Calculated properties

Q: What does r2SCAN give for YAu$_4$Si$_2$ (space group Cmmm, orthorhombic)?
A: The EFG tensor eigenvalue V$_{zz}$ for Si is 0.17 ×10²¹ V/m² and the Si-site field-gradient asymmetry parameter is 0.74.

Q: What does GW (G₀W₀@r2SCAN) give for Cu$_2$ZnSiSe$_3$S (space group Cm, monoclinic)?
A: The calculated min. direct gap is 1.85 eV, the calculated band-gap energy (incl. SOC) is 1.83 eV and the calculated lowest direct energy gap with spin–orbit effects is 1.83 eV.

Task: estimate the r2SCAN and r2SCAN+rVV10 result for Al$_2$BiP (space group I$\bar{4}$2d, tetragonal) (remark: signs depend on the cell's orientation).
Answer: clamped-ion electro-optic coefficient r$_{41}$ 1.33 pm/V and clamped-ion electro-optic coefficient r$_{63}$ 1.33 pm/V

Q: What does r2SCAN give for NiPd$_5$ (space group R32, rhombohedral)?
A: The resistivity–mean free path product along the worst axis is 11.1 ×10⁻¹⁶ Ω m² and the spin polarisation of the current is 34 %.

Q: What does r2SCAN give for the 193Ir Mössbauer spectrum of LaNiIr (space group Imma)?
A: The Ir Mössbauer ΔE$_Q$ is -4.62 mm/s, the EFG tensor eigenvalue V$_{zz}$ for Ir is -29.5 ×10²¹ V/m² and the Ir-site field-gradient asymmetry parameter is 0.29.

Q: What does r2SCAN+rVV10 with HSE06 band edges give for a manganese selenide (100) (Fm$\bar{3}$m)/silicon (100) (Fd$\bar{3}$m) junction?
A: The valence band offset ΔE$_v$ (positive if lower in Si) is -0.93 eV and the conduction band offset ΔE$_c$ (positive if lower in Si) is 0.15 eV.

Q: What does r2SCAN+rVV10 with HSE06 band edges give for vanadium substituting for tellurium in Te$_2$SO$_7$ (space group Pmn2$_1$, orthorhombic) (at the chemical potential limit most favorable to the defect) (remark: further charges may be stable)?
A: The formation energy E$_f$ of the defect with charge +1 for a Fermi level at the top of the valence band is -0.92 eV, the formation energy E$_f$ of the defect with charge 0 for a Fermi level at the top of the valence band is 1.06 eV and the formation energy E$_f$ of the defect with charge -1 for a Fermi level at the top of the valence band is 3.55 eV.

Q: What does r2SCAN + spin-orbit coupling give for La$_3$Co$_2$Ga$_2$ (space group Immm, orthorhombic)?
A: The magneto-crystalline anisotropy energy density K$_{MCA}$ is 0.17 MJ/m³ and the magnetocrystalline anisotropy (MCA) is 0.088 meV per magnetic atom.

Task: estimate the r2SCAN + spin-orbit coupling result for CaEuH$_2$I$_2$ (space group P4mm, tetragonal).
Answer: orbital contribution to the Eu magnetic moment with spins oriented along the c axis -0.040 μB and orbital moment of Eu for a-axis magnetisation -0.025 μB

Q: What does r2SCAN give for a (101)-oriented surface of Ba$_3$RuO$_7$ (space group P4/mbm, tetragonal) (top layer O, then BaRuO and, on the other side, top layer O, then BaO)?
A: The averaged surface energy E$_{surf}$ is 0.42 J/m2 and the mean tensile surface stress averaged over in-plane directions is 0.0 N/m.

Q: What does HSEsol give for LaAuSb$_2$ (space group P4/nmm, tetragonal)?
A: The characteristic Debye temperature Θ is 230 K.

Task: estimate the r2SCAN result for LiPuNS (space group R$\bar{3}$m, rhombohedral).
Answer: EFG tensor eigenvalue V$_{zz}$ for Li 0.064 ×10²¹ V/m², Li-site field-gradient asymmetry parameter 0.04, magnitude of the Li quadrupole coupling constant 0.062 MHz, highest Li NQR frequency 0.031 MHz, EFG tensor eigenvalue V$_{zz}$ for N -0.62 ×10²¹ V/m² and N-site field-gradient asymmetry parameter 0.33